ZrBeSi2 (P4/nmm)
functional: GGA-PBE
magnetic moment per atom: 0.00 Bohr magnetons per atom

Mn₄FeCo₇Si₄ (P-43m, no. 215)
functional: r²SCAN
magnetic moment per atom: 1.19 Bohr magnetons per atom

KFeThO₄ (P4/nmm, no. 129)
functional: r²SCAN+U
magnetic moment per atom: 0.00 Bohr magnetons per atom

BiSn₂Se₂I₃ (P3m1, no. 156)
functional: r²SCAN+rVV10
magnetic moment per atom: 0.00 Bohr magnetons per atom